Simulation summary

LAK on r²SCAN geometries gives an In atom (bonded to 6 O; 2.32 Å from the defect) at interstitial H (charge +1; as a hydroxyl; nearest metals In at 2.3 Å, In at 2.6 Å, In at 2.7 Å, In at 2.7 Å and Ga at 3.0 Å) in In-Ga-O in the amorphous phase (In:Ga at. ratio 2:1) (remark: such values missed their lab check, which had only other elements; a learned potential made the glass) a ¹¹⁵In NMR quadrupolar coupling parameter C_Q of -251 MHz.